Calculated properties

Calculations on tin incorporated on the aluminum sublattice in CuAl₂ (copper dialuminide) in No. 140 with RPBE on r²SCAN geometries (remark: not checked against measurements) yield a solution energy (against bulk Sn and bulk Al) of 0.56 eV.
With PBEsol on r²SCAN geometries, we obtain for gold incorporated on the aluminum sublattice in NiAl (nickel monoaluminide) in No. 221 (remark: not checked against measurements) a solution energy (against bulk Au and bulk Al) of 1.28 eV.